According to r²SCAN, BaAg (space group Pnma) has a rigidity modulus of 11.3 GPa, a Young's modulus of 29.3 GPa, a Poisson's ratio ν of 0.29, a volumetric mass density of 5.63 g/cm^3, a bulk modulus of 23.2 GPa and a universal anisotropy index A^U of 0.17. As measured, it has a density of 5.68 g/cm³ (FeB type, X-ray diffraction). According to r²SCAN, Li2Pd3Al (space group P-3m1) has a CIELAB lightness of 84, an a* coordinate in CIELAB color space of 0.00, a yellowness (b*) of 5 and a C*_ab of 5. According to r²SCAN, Y2Mg3Cu9 (space group C222, No. 21) has a reflectance at 450 nm of 51 %, a reflectance at 550 nm of 60 %, a reflectance at 633 nm of 72 % and a reflectance at 650 nm of 74 %. At the r²SCAN level, Ti2Co3In (space group P-3m1, No. 164) shows a volume dependence of the magnetic moment, ∂ln m/∂ln V of 2.19 and a bulk modulus of 158 GPa. At the r2SCAN+rVV10 level, CeSe4Cl6 (space group P-1) shows a ΔE_f of -1.16 eV atom⁻¹. According to r2SCAN+rVV10, La2PtS (space group R-3m, No. 166) has a S 3p orbital occupancy per atom of 4.6 and a barycentre of the filled part of the S 3p band referenced to the Fermi energy of -4.16 eV. According to r2SCAN+rVV10, C15H16O3S (space group Pc, No. 7) has an EFG tensor eigenvalue V_zz for S of -18.5 ×10²¹ V/m², a quadrupole asymmetry parameter for sulfur of 0.28, a magnitude of C_Q(S) of 31.1 MHz and a max. NQR freq. (S) of 15.7 MHz. At the r²SCAN level, Y8Pt3Se4S (space group R-3m, No. 166) shows a volume per atom of 24.2 A^3/atom.